Simulation summary

r2SCAN+rVV10 gives triclinic Cs1 S3 V1 (P-1) a nearest neighbours (S–S) of 2.13 Å, a nearest neighbours (V–S) of 2.20 Å and a nearest neighbours (Cs–S) of 3.37 Å.
r2SCAN predicts that orthorhombic B1 Pd2 Pt1 (Imm2) has a states at the Fermi level of 0.35 per eV per atom.